GaN, Ga vacancy defect next to Sn incorporated on the Ga sublattice, charge +1, spin 3/2, about Cs symmetry, nucleus: Ga with 4 N at 1.93 to 1.95 Å, 3.91 Å from the atom with the most spin by PBEsol on HSE06 geometries (remark: the ground state is unsure; the isotropic part lacks core polarization) -> Fermi contact term for ⁶⁹Ga -27.2 MHz, ⁶⁹Ga anisotropic hyperfine parameter b (A∥ = a + 2b) 1.07 MHz
β-Ga2O3 (space group C2/m), Mg incorporated on the Ga sublattice next to Al incorporated on the Ga sublattice, charge +1, spin 1, on the Ga site with 6 O at a mean 2.00 Å and the Ga site with 6 O at a mean 2.00 Å, about C1 symmetry, nucleus: Ga with 4 O at 1.81 to 1.92 Å, 1.92 Å from the atom with the most spin by PBEsol on HSE06 geometries (remark: the isotropic part lacks core polarization) -> Fermi contact term for ⁶⁹Ga -31.6 MHz, ⁶⁹Ga anisotropic hyperfine parameter b (A∥ = a + 2b) 0.96 MHz